isolated system of one neutral aluminum atom and one neutral technetium atom, lowest state found, E(AB) − E(A) − E(B) by scalar-relativistic ωB97M-V (remark: not checked against measurements) → two-body interaction energy at 0.2 Å separation 10261.1 eV, two-body interaction energy at 0.25 Å separation 6291.9 eV, two-body interaction energy at 0.3 Å separation 4107.6 eV, two-body interaction energy at 0.35 Å separation 2837.3 eV, two-body interaction energy at 0.4 Å separation 2043.5 eV, two-body interaction energy at 0.45 Å separation 1483.9 eV
isolated system of one neutral krypton atom and one neutral barium atom, lowest state found, E(AB) − E(A) − E(B) by scalar-relativistic Hartree-Fock (remark: not checked against measurements) → two-body interaction energy at 1.4 Å separation 71.58 eV, two-body interaction energy at 1.5 Å separation 52.70 eV, two-body interaction energy at 1.6 Å separation 38.79 eV, two-body interaction energy at 1.8 Å separation 21.07 eV, two-body interaction energy at 2 Å separation 11.58 eV, two-body interaction energy at 2.2 Å separation 6.377 eV
isolated system of one neutral argon atom and one neutral iodine atom, lowest state found, E(AB) − E(A) − E(B) by scalar-relativistic Hartree-Fock (remark: not checked against measurements) → two-body interaction energy at 0.6 Å separation 1009.4 eV, two-body interaction energy at 0.7 Å separation 609.9 eV, two-body interaction energy at 0.8 Å separation 391.7 eV, two-body interaction energy at 0.9 Å separation 264.7 eV, two-body interaction energy at 1 Å separation 183.7 eV, two-body interaction energy at 1.1 Å separation 129.1 eV
isolated system of one neutral iodine atom and one neutral lutetium atom, lowest state found, E(AB) − E(A) − E(B) by scalar-relativistic LDA (remark: not checked against measurements) → two-body interaction energy at 0.4 Å separation 8197.4 eV, two-body interaction energy at 0.45 Å separation 5631.5 eV, two-body interaction energy at 0.5 Å separation 3993.2 eV, two-body interaction energy at 0.6 Å separation 2161.9 eV, two-body interaction energy at 0.7 Å separation 1230.6 eV, two-body interaction energy at 0.8 Å separation 724.1 eV
isolated system of one neutral indium atom and one neutral tungsten atom, lowest state found, E(AB) − E(A) − E(B) by scalar-relativistic Hartree-Fock (remark: not checked against measurements) → two-body interaction energy at 0.4 Å separation 8055.9 eV, two-body interaction energy at 0.45 Å separation 5555.0 eV, two-body interaction energy at 0.5 Å separation 3944.7 eV, two-body interaction energy at 0.6 Å separation 2146.6 eV, two-body interaction energy at 0.7 Å separation 1232.8 eV, two-body interaction energy at 0.8 Å separation 725.1 eV
isolated system of one neutral chromium atom and one neutral cesium atom, lowest state found, E(AB) − E(A) − E(B) by scalar-relativistic LDA (remark: not checked against measurements) → two-body interaction energy at 0.3 Å separation 8215.6 eV, two-body interaction energy at 0.35 Å separation 5552.4 eV, two-body interaction energy at 0.4 Å separation 3910.6 eV, two-body interaction energy at 0.45 Å separation 2817.8 eV, two-body interaction energy at 0.5 Å separation 2033.9 eV, two-body interaction energy at 0.6 Å separation 1098.1 eV
isolated system of one neutral rubidium atom and one neutral hafnium atom, lowest state found, E(AB) − E(A) − E(B) by scalar-relativistic LDA (remark: not checked against measurements; lacks spin-orbit coupling, which matters here) → two-body interaction energy at 1.1 Å separation 141.7 eV, two-body interaction energy at 1.2 Å separation 93.46 eV, two-body interaction energy at 1.3 Å separation 62.69 eV, two-body interaction energy at 1.4 Å separation 42.30 eV, two-body interaction energy at 1.5 Å separation 28.78 eV, two-body interaction energy at 1.6 Å separation 19.55 eV
an isolated pair of neutral Cd and Cs atoms, lowest electronic state found, relative to the separate atoms by scalar-relativistic LDA (remark: not checked against measurements) → two-body interaction energy at 1.4 Å separation 56.78 eV, two-body interaction energy at 1.5 Å separation 39.36 eV, two-body interaction energy at 1.6 Å separation 27.61 eV, two-body interaction energy at 1.8 Å separation 14.01 eV, two-body interaction energy at 2 Å separation 7.397 eV, two-body interaction energy at 2.2 Å separation 4.050 eV
isolated system of one neutral carbon atom and one neutral strontium atom, lowest state found, E(AB) − E(A) − E(B) by scalar-relativistic ωB97M-V (remark: not checked against measurements) → two-body interaction energy at 0.9 Å separation 68.53 eV, two-body interaction energy at 1 Å separation 41.19 eV, two-body interaction energy at 1.1 Å separation 24.85 eV, two-body interaction energy at 1.2 Å separation 15.15 eV, two-body interaction energy at 1.3 Å separation 9.322 eV, two-body interaction energy at 1.4 Å separation 5.700 eV
isolated system of one neutral niobium atom and one neutral rhenium atom, lowest state found, E(AB) − E(A) − E(B) by scalar-relativistic r2SCAN (remark: not checked against measurements) → two-body interaction energy at 0.35 Å separation 10311.2 eV, two-body interaction energy at 0.4 Å separation 7074.5 eV, two-body interaction energy at 0.45 Å separation 4953.4 eV, two-body interaction energy at 0.5 Å separation 3489.9 eV, two-body interaction energy at 0.6 Å separation 1848.8 eV, two-body interaction energy at 0.7 Å separation 1056.3 eV
an isolated pair of neutral Mn and Pd atoms, lowest electronic state found, relative to the separate atoms by scalar-relativistic Hartree-Fock (remark: not checked against measurements) → two-body interaction energy at 2 Å separation 1.190 eV
isolated system of one neutral vanadium atom and one neutral cadmium atom, lowest state found, E(AB) − E(A) − E(B) by scalar-relativistic r2SCAN (remark: not checked against measurements; r2SCAN's free V atom has a configuration that isn't the lowest in CCSD(T)) → two-body interaction energy at 1 Å separation 138.8 eV, two-body interaction energy at 1.1 Å separation 91.92 eV, two-body interaction energy at 1.2 Å separation 61.97 eV, two-body interaction energy at 1.3 Å separation 41.47 eV, two-body interaction energy at 1.4 Å separation 27.76 eV, two-body interaction energy at 1.5 Å separation 18.68 eV
isolated system of one neutral hydrogen atom and one neutral ruthenium atom, lowest state found, E(AB) − E(A) − E(B) by scalar-relativistic CCSD(T) (remark: not checked against measurements) → two-body interaction energy at 0.6 Å separation 58.63 eV, two-body interaction energy at 0.7 Å separation 32.41 eV, two-body interaction energy at 0.8 Å separation 17.82 eV, two-body interaction energy at 0.9 Å separation 9.330 eV, two-body interaction energy at 1 Å separation 4.223 eV, two-body interaction energy at 1.1 Å separation 1.111 eV
isolated system of one neutral palladium atom and one neutral thallium atom, lowest state found, E(AB) − E(A) − E(B) by scalar-relativistic Hartree-Fock (remark: not checked against measurements) → two-body interaction energy at 0.9 Å separation 488.5 eV, two-body interaction energy at 1 Å separation 311.2 eV
isolated system of one neutral fluorine atom and one neutral titanium atom, lowest state found, E(AB) − E(A) − E(B) by scalar-relativistic Hartree-Fock (remark: not checked against measurements) → two-body interaction energy at 0.125 Å separation 9898.3 eV, two-body interaction energy at 0.15 Å separation 7232.8 eV, two-body interaction energy at 0.2 Å separation 4173.0 eV, two-body interaction energy at 0.25 Å separation 2598.8 eV, two-body interaction energy at 0.3 Å separation 1728.3 eV, two-body interaction energy at 0.35 Å separation 1215.4 eV
isolated system of one neutral sodium atom and one neutral gallium atom, lowest state found, E(AB) − E(A) − E(B) by scalar-relativistic PBE0 (remark: not checked against measurements) → two-body interaction energy at 1.6 Å separation 5.730 eV, two-body interaction energy at 1.8 Å separation 3.001 eV, two-body interaction energy at 2 Å separation 1.410 eV, two-body interaction energy at 2.2 Å separation 0.404 eV, two-body interaction energy at 2.4 Å separation -0.145 eV, two-body interaction energy at 2.6 Å separation -0.416 eV
isolated system of one neutral hydrogen atom and one neutral palladium atom, lowest state found, E(AB) − E(A) − E(B) by scalar-relativistic MP2 (remark: not checked against measurements) → two-body interaction energy at 1.2 Å separation -0.871 eV, two-body interaction energy at 1.3 Å separation -1.641 eV
isolated system of one neutral iron atom and one neutral nickel atom, lowest state found, E(AB) − E(A) − E(B) by scalar-relativistic MP2 (remark: not checked against measurements; less sure, as one determinant describes the pair poorly; far from CCSD(T), as second order isn't enough) → two-body interaction energy at 1.5 Å separation 2.554 eV
isolated system of one neutral calcium atom and one neutral titanium atom, lowest state found, E(AB) − E(A) − E(B) by scalar-relativistic PBE0 (remark: not checked against measurements) → two-body interaction energy at 1.8 Å separation 3.017 eV, two-body interaction energy at 2 Å separation 1.363 eV, two-body interaction energy at 2.2 Å separation 0.554 eV, two-body interaction energy at 2.4 Å separation 0.147 eV
isolated system of one neutral nitrogen atom and one neutral arsenic atom, lowest state found, E(AB) − E(A) − E(B) by scalar-relativistic Hartree-Fock (remark: not checked against measurements) → two-body interaction energy at 0.4 Å separation 925.0 eV, two-body interaction energy at 0.45 Å separation 658.8 eV, two-body interaction energy at 0.5 Å separation 480.7 eV, two-body interaction energy at 0.6 Å separation 273.1 eV, two-body interaction energy at 0.7 Å separation 166.0 eV, two-body interaction energy at 0.8 Å separation 104.2 eV
isolated system of one neutral titanium atom and one neutral iodine atom, lowest state found, E(AB) − E(A) − E(B) by scalar-relativistic LDA (remark: not checked against measurements) → two-body interaction energy at 0.25 Å separation 11712.9 eV, two-body interaction energy at 0.3 Å separation 7536.4 eV, two-body interaction energy at 0.35 Å separation 5087.2 eV, two-body interaction energy at 0.4 Å separation 3575.0 eV, two-body interaction energy at 0.45 Å separation 2599.0 eV, two-body interaction energy at 0.5 Å separation 1925.3 eV
isolated system of one neutral lithium atom and one neutral zinc atom, lowest state found, E(AB) − E(A) − E(B) by scalar-relativistic CCSD(T) (remark: not checked against measurements) → two-body interaction energy at 0.3 Å separation 749.5 eV, two-body interaction energy at 0.35 Å separation 512.3 eV, two-body interaction energy at 0.4 Å separation 366.3 eV, two-body interaction energy at 0.45 Å separation 271.2 eV, two-body interaction energy at 0.5 Å separation 205.4 eV, two-body interaction energy at 0.6 Å separation 121.1 eV
an isolated pair of neutral Ca and Sc atoms, lowest electronic state found, relative to the separate atoms by scalar-relativistic CCSD(T) (remark: not checked against measurements; less sure, as one determinant describes the pair poorly) → two-body interaction energy at 0.6 Å separation 541.1 eV, two-body interaction energy at 2 Å separation 3.621 eV, two-body interaction energy at 2.2 Å separation 2.494 eV
isolated system of one neutral beryllium atom and one neutral yttrium atom, lowest state found, E(AB) − E(A) − E(B) by scalar-relativistic MP2 (remark: not checked against measurements; less sure, as one determinant describes the pair poorly) → two-body interaction energy at 1.3 Å separation 12.12 eV, two-body interaction energy at 1.4 Å separation 8.791 eV, two-body interaction energy at 1.5 Å separation 6.610 eV, two-body interaction energy at 1.6 Å separation 5.127 eV, two-body interaction energy at 1.8 Å separation 2.752 eV